MACE-MPA-0 (machine-learned potential) run on TiPt₆Pd in P4/mmm, +1% (001) biaxial strain finished: minimum optical phonon frequency ω_min at the Γ point (imaginary modes negative) = 79.20 cm-1
SevenNet-0 (machine-learned potential) run on Tl₂SiSe₃ in P1̄, -0.8% (001) biaxial strain finished: volume per atom = 32.6 Å³/atom
PBEsol run on SrHOI in P6₃mc, -2% (0001) biaxial strain finished: E_strain = 4.550 meV/atom, average in-plane stress (tensile positive) = -1.719 GPa
HSE06 run on CaAg₂SiSe₃S in P1 (remark: doubtful: the cell and its end members may not have kept one structure) finished: energy of mixing ΔE_mix (reference states: CaAg₂SiSe₄ and CaAg₂SiS₄, both in space group I222) = -1.100 meV/atom
r2SCAN+D3(BJ) run on InGa₃Te₃Se in P3m1, +0.75% (0001) biaxial strain finished: strain along the (0001) plane normal = -0.431 %
rVV10 run on CuSiO₃ in Pmma, +1.5% [010] uniaxial strain (remark: not the ground state; without LO-TO splitting) finished: ω_max(Γ) = 1019 cm-1
TASK run on K₂Li₂PbO₄ in C2/m finished: me* = 0.72 m_0
r²SCAN run on Mo3RuN4 in P-3m1 finished: volume per atom = 10.0 Å³/atom
PBEsol run on CsK3H4 in I4/mmm, +2.4% biaxial strain in the (001) plane, other dimensions held (remark: without LO-TO splitting) finished: ω_max(Γ) = 683 cm-1
PBEsol run on KPbSeI in R3m finished: GH = 12.80 GPa, aggregate Young's modulus Y (VRH) = 32.88 GPa, elastic stiffness constant C11 = 42.89 GPa, elastic stiffness constant C12 = 14.52 GPa, elastic stiffness constant C13 = 18.76 GPa
PBEsol on HSE06 bands+SOC run on half-Heusler TaRuSb, +1.2% [001] uniaxial strain finished: directionally averaged hole mobility at room temperature = 114.0 cm2/V·s, hole mobility along the stress direction at room temperature = 123.4 cm2/V·s, mean transverse hole mobility μh (⊥ loading axis, T = 300 K) = 109.2 cm2/V·s
PET-OMat-S (machine-learned potential) run on Cd₄MgHgSe₅Te in Cm finished: formation enthalpy = -0.61 eV atom⁻¹